When K2NaAlF6 (Fm-3m) (+1% biaxial strain in the (111) plane) is calculated with DFT-r2SCAN (remark: doubtful), the reciprocal of the direction-averaged inverse hole effective mass is 3.738 m0.
We ran GLLB-SC on alpha-quartz GeO2 (P3221, No. 154) (+1.5% isotropic strain within the (11-20) plane) (remark: doubtful) and found that its reciprocal of the direction-averaged inverse hole effective mass is 3.212 m0.
When KBC7 (Amm2, No. 38) is calculated with DFT-PBEsol (remark: doubtful), the reciprocal of the direction-averaged inverse hole effective mass is 0.108 m0.
We ran GLLB-SC on H4ScNF4 (I4/mcm, No. 140) (at a pressure of 4 GPa) (remark: doubtful) and found that its reciprocal of the direction-averaged inverse hole effective mass is 1.768 m0.